Computed values

When the (010) facet of BiIn2IrO8 (space group Cmmm) (top layer 2 O, then BiIn2IrO4, from the bulk band edges) is calculated with HSE, the ionization potential (IP) is 7.78 eV.

We ran HSE on the (110) facet of NH4BPO4F (space group P213) (top layer H, then H, a half layer of N2O2, 3 H and NH2BPO2F, from the bulk band edges) and found that its ionization potential (IP) is 8.80 eV.

When the (010) facet of MnAlTeO6 (space group C2/c) (top layer Al, then 2 O and TeO2, from the bulk band edges) is calculated with r²SCAN+U, the ionization potential (IP) is 6.65 eV.

When the (10-11) facet of MgPdF6 (space group R-3) (top layer a half layer of Mg, then F, from the bulk band edges) is calculated with HSE, the ionization potential (IP) is 11.48 eV.